Simulation summary

r2SCAN+rVV10 shifted to the HSE06 gap run on SrSiAs2 (space group I-42d) finished: computed E_onset − Eg = 0.81 eV, absorption threshold for vertical transitions at α = 10 μm⁻¹ = 2.63 eV, α at 589 nm (direct transitions only) = 0.80 per μm, ideal solar conversion efficiency of a 0.5 micron thick PV cell without phonon-assisted absorption = 12.2 %
r2SCAN+rVV10 shifted to the HSE06 gap run on rubidium lithium niobium bromide (RbLiNbBr₆) (space group P3̄1c) finished: computed E_onset − Eg = 0.01 eV, absorption threshold for vertical transitions at α = 10 μm⁻¹ = 1.65 eV, α at 589 nm (direct transitions only) = 0.00 per μm, ideal solar conversion efficiency of a 0.5 micron thick PV cell without phonon-assisted absorption = 10.4 %
r2SCAN+U shifted to the HSE06 gap run on rubidium thallium uranium chloride (Rb₂TlUCl₈) (space group P2/m) finished: computed E_onset − Eg = 0.07 eV, absorption threshold for vertical transitions at α = 10 μm⁻¹ = 3.81 eV, α at 589 nm (direct transitions only) = 1.4 per μm, ideal solar conversion efficiency of a 0.5 micron thick PV cell without phonon-assisted absorption = 23.6 %
r2SCAN shifted to the HSE06 gap run on CaPdVO5 (space group P-1) finished: computed E_onset − Eg = 0.00 eV, absorption threshold for vertical transitions at α = 10 μm⁻¹ = 1.09 eV, α at 589 nm (direct transitions only) = 7.9 per μm, ideal solar conversion efficiency of a 0.5 micron thick PV cell without phonon-assisted absorption = 32.2 %
r2SCAN shifted to the HSE06 gap run on yttrium magnesium iridium oxide (Y₂MgIrO₆) (space group P2₁/c) finished: computed E_onset − Eg = 0.00 eV, absorption threshold for vertical transitions at α = 10 μm⁻¹ = 1.55 eV, α at 589 nm (direct transitions only) = 11 per μm, ideal solar conversion efficiency of a 0.5 micron thick PV cell without phonon-assisted absorption = 26.0 %
r2SCAN+U shifted to the HSE06 gap run on magnesium nickel oxide (MgNi₂O₄) (space group I4₁/a) finished: computed E_onset − Eg = 0.46 eV, absorption threshold for vertical transitions at α = 10 μm⁻¹ = 2.45 eV, α at 589 nm (direct transitions only) = 0.00 per μm, ideal solar conversion efficiency of a 0.5 micron thick PV cell without phonon-assisted absorption = 11.0 %
r2SCAN+rVV10 shifted to the HSE06 gap run on thallium manganese scandium selenide (TlMnScSe₃) (space group Cmcm) finished: computed E_onset − Eg = 0.26 eV, absorption threshold for vertical transitions at α = 10 μm⁻¹ = 2.78 eV, α at 589 nm (direct transitions only) = 0.00 per μm, ideal solar conversion efficiency of a 0.5 micron thick PV cell without phonon-assisted absorption = 13.6 %
r2SCAN+U+rVV10 shifted to the HSE06 gap run on cobalt chromium oxide (Co₅CrO₁₂) (space group P1̄) finished: computed E_onset − Eg = 0.30 eV, absorption threshold for vertical transitions at α = 10 μm⁻¹ = 3.07 eV, α at 589 nm (direct transitions only) = 0.00 per μm, ideal solar conversion efficiency of a 0.5 micron thick PV cell without phonon-assisted absorption = 11.9 %
r2SCAN+U shifted to the HSE06 gap run on VO₂(A) (space group P4/ncc) finished: computed E_onset − Eg = 0.10 eV, absorption threshold for vertical transitions at α = 10 μm⁻¹ = 3.38 eV, α at 589 nm (direct transitions only) = 0.00 per μm, ideal solar conversion efficiency of a 0.5 micron thick PV cell without phonon-assisted absorption = 9.9 %
r2SCAN shifted to the HSE06 gap + SOC run on sodium lithium thallium iodide (NaLiTl₂I₄) (space group P2/m) finished: computed E_onset − Eg = 0.69 eV, absorption threshold for vertical transitions at α = 10 μm⁻¹ = 3.62 eV, α at 589 nm (direct transitions only) = 0.00 per μm, ideal solar conversion efficiency of a 0.5 micron thick PV cell without phonon-assisted absorption = 2.4 %
r2SCAN shifted to the HSE06 gap + SOC run on AgSbSeS (space group R3m) finished: computed E_onset − Eg = 0.26 eV, absorption threshold for vertical transitions at α = 10 μm⁻¹ = 1.92 eV, α at 589 nm (direct transitions only) = 13 per μm, ideal solar conversion efficiency of a 0.5 micron thick PV cell without phonon-assisted absorption = 23.2 %
r2SCAN+rVV10 shifted to the HSE06 gap run on sodium strontium lanthanum selenide (NaSr₂LaSe₄) (space group P2/m) finished: computed E_onset − Eg = 0.89 eV, absorption threshold for vertical transitions at α = 10 μm⁻¹ = 3.37 eV, α at 589 nm (direct transitions only) = 0.00 per μm, ideal solar conversion efficiency of a 0.5 micron thick PV cell without phonon-assisted absorption = 3.3 %
r2SCAN+rVV10 shifted to the HSE06 gap run on ordered CrSe₁.₅S₀.₅ (space group P3m1) finished: computed E_onset − Eg = 0.18 eV, absorption threshold for vertical transitions at α = 10 μm⁻¹ = 0.83 eV, α at 589 nm (direct transitions only) = 25 per μm, ideal solar conversion efficiency of a 0.5 micron thick PV cell without phonon-assisted absorption = 8.2 %
r2SCAN+rVV10 shifted to the HSE06 gap run on cerium cadmium iodide (CeCdI₆) (space group P3̄1m) finished: computed E_onset − Eg = 0.23 eV, absorption threshold for vertical transitions at α = 10 μm⁻¹ = 2.09 eV, α at 589 nm (direct transitions only) = 10 per μm, ideal solar conversion efficiency of a 0.5 micron thick PV cell without phonon-assisted absorption = 22.3 %
r2SCAN+rVV10 shifted to the HSE06 gap run on barium cadmium antimonide (BaCd₂Sb₂) (space group P3̄m1) finished: computed E_onset − Eg = 0.16 eV, absorption threshold for vertical transitions at α = 10 μm⁻¹ = 1.77 eV, α at 589 nm (direct transitions only) = 18 per μm, ideal solar conversion efficiency of a 0.5 micron thick PV cell without phonon-assisted absorption = 14.1 %
r2SCAN+rVV10 shifted to the HSE06 gap run on potassium cerium copper selenide (K₂CeCu₂Se₄) (space group C2/m) finished: computed E_onset − Eg = 0.19 eV, absorption threshold for vertical transitions at α = 10 μm⁻¹ = 1.88 eV, α at 589 nm (direct transitions only) = 15 per μm, ideal solar conversion efficiency of a 0.5 micron thick PV cell without phonon-assisted absorption = 23.8 %
r2SCAN+rVV10 shifted to the HSE06 gap run on TaTe₂Br₆ (space group P1̄) finished: computed E_onset − Eg = 0.06 eV, absorption threshold for vertical transitions at α = 10 μm⁻¹ = 1.56 eV, α at 589 nm (direct transitions only) = 8.9 per μm, ideal solar conversion efficiency of a 0.5 micron thick PV cell without phonon-assisted absorption = 31.7 %
r2SCAN shifted to the HSE06 gap run on intermetallic RaPbSn (space group P3m1) finished: computed E_onset − Eg = 0.10 eV, absorption threshold for vertical transitions at α = 10 μm⁻¹ = 0.28 eV, α at 589 nm (direct transitions only) = 53 per μm, ideal solar conversion efficiency of a 0.5 micron thick PV cell without phonon-assisted absorption = 0.2 %
r2SCAN shifted to the HSE06 gap + SOC run on potassium lanthanum bismuth oxide (K₂LaBiO₄) (space group P2/m) finished: computed E_onset − Eg = 0.49 eV, absorption threshold for vertical transitions at α = 10 μm⁻¹ = 3.84 eV, α at 589 nm (direct transitions only) = 0.00 per μm, ideal solar conversion efficiency of a 0.5 micron thick PV cell without phonon-assisted absorption = 3.8 %
r2SCAN+U shifted to the HSE06 gap run on AlMn₂YSr₂O₇ (space group Ima2) finished: computed E_onset − Eg = 0.94 eV, absorption threshold for vertical transitions at α = 10 μm⁻¹ = 4.73 eV, α at 589 nm (direct transitions only) = 0.00 per μm, ideal solar conversion efficiency of a 0.5 micron thick PV cell without phonon-assisted absorption = 2.3 %
r2SCAN+rVV10 shifted to the HSE06 gap run on Nb3SIBr3Cl3 (space group P3m1) finished: computed E_onset − Eg = 0.00 eV, absorption threshold for vertical transitions at α = 10 μm⁻¹ = 1.88 eV, α at 589 nm (direct transitions only) = 6.5 per μm, ideal solar conversion efficiency of a 0.5 micron thick PV cell without phonon-assisted absorption = 28.0 %
r2SCAN+rVV10 shifted to the HSE06 gap run on Sr2CaUS6 (space group P21/c) finished: computed E_onset − Eg = 0.32 eV, absorption threshold for vertical transitions at α = 10 μm⁻¹ = 2.82 eV, α at 589 nm (direct transitions only) = 0.00 per μm, ideal solar conversion efficiency of a 0.5 micron thick PV cell without phonon-assisted absorption = 9.8 %
r2SCAN shifted to the HSE06 gap run on Ga₂Au₂SeS₃ (space group C2) finished: computed E_onset − Eg = 0.46 eV, absorption threshold for vertical transitions at α = 10 μm⁻¹ = 3.19 eV, α at 589 nm (direct transitions only) = 0.00 per μm, ideal solar conversion efficiency of a 0.5 micron thick PV cell without phonon-assisted absorption = 8.2 %
r2SCAN shifted to the HSE06 gap run on CmZnPO (space group R3̄m) finished: computed E_onset − Eg = 0.67 eV, absorption threshold for vertical transitions at α = 10 μm⁻¹ = 2.96 eV, α at 589 nm (direct transitions only) = 0.093 per μm, ideal solar conversion efficiency of a 0.5 micron thick PV cell without phonon-assisted absorption = 11.3 %
r2SCAN+rVV10 shifted to the HSE06 gap run on rubidium magnesium bismuth antimonide (RbMg₄BiSb₂) (space group P4/mmm) finished: computed E_onset − Eg = 0.87 eV, absorption threshold for vertical transitions at α = 10 μm⁻¹ = 2.53 eV, α at 589 nm (direct transitions only) = 2.8 per μm, ideal solar conversion efficiency of a 0.5 micron thick PV cell without phonon-assisted absorption = 12.1 %
r2SCAN shifted to the HSE06 gap run on cesium zinc palladium fluoride (CsZnPdF₆) (space group Imma) finished: computed E_onset − Eg = 0.10 eV, absorption threshold for vertical transitions at α = 10 μm⁻¹ = 3.16 eV, α at 589 nm (direct transitions only) = 0.00 per μm, ideal solar conversion efficiency of a 0.5 micron thick PV cell without phonon-assisted absorption = 6.6 %
r2SCAN shifted to the HSE06 gap run on silver palladium scandium oxide (Ag₃PdSc₃O₈) (space group C2/m) finished: computed E_onset − Eg = 0.16 eV, absorption threshold for vertical transitions at α = 10 μm⁻¹ = 3.06 eV, α at 589 nm (direct transitions only) = 0.00 per μm, ideal solar conversion efficiency of a 0.5 micron thick PV cell without phonon-assisted absorption = 12.6 %
r2SCAN+rVV10 shifted to the HSE06 gap run on strontium calcium arsenide (SrCa₈As₆) (space group R3̄) finished: computed E_onset − Eg = 0.55 eV, absorption threshold for vertical transitions at α = 10 μm⁻¹ = 2.75 eV, α at 589 nm (direct transitions only) = 0.00 per μm, ideal solar conversion efficiency of a 0.5 micron thick PV cell without phonon-assisted absorption = 9.6 %
r2SCAN+rVV10 shifted to the HSE06 gap run on C20H12N2O8 (space group P-1) finished: computed E_onset − Eg = 0.00 eV, absorption threshold for vertical transitions at α = 10 μm⁻¹ = 3.92 eV, α at 589 nm (direct transitions only) = 0.00 per μm, ideal solar conversion efficiency of a 0.5 micron thick PV cell without phonon-assisted absorption = 13.9 %
r2SCAN+rVV10 shifted to the HSE06 gap run on AuAgCs₂Br₂Cl₄ (space group I4/mmm) finished: computed E_onset − Eg = 0.12 eV, absorption threshold for vertical transitions at α = 10 μm⁻¹ = 1.18 eV, α at 589 nm (direct transitions only) = 36 per μm, ideal solar conversion efficiency of a 0.5 micron thick PV cell without phonon-assisted absorption = 28.2 %
r2SCAN+rVV10 shifted to the HSE06 gap run on AgSbCl6 (space group C2/m) finished: computed E_onset − Eg = 1.06 eV, absorption threshold for vertical transitions at α = 10 μm⁻¹ = 3.12 eV, α at 589 nm (direct transitions only) = 0.00 per μm, ideal solar conversion efficiency of a 0.5 micron thick PV cell without phonon-assisted absorption = 7.9 %
r2SCAN+rVV10 shifted to the HSE06 gap run on PtSe₂Br₂ (space group C2/m) finished: computed E_onset − Eg = 0.18 eV, absorption threshold for vertical transitions at α = 10 μm⁻¹ = 1.72 eV, α at 589 nm (direct transitions only) = 27 per μm, ideal solar conversion efficiency of a 0.5 micron thick PV cell without phonon-assisted absorption = 26.9 %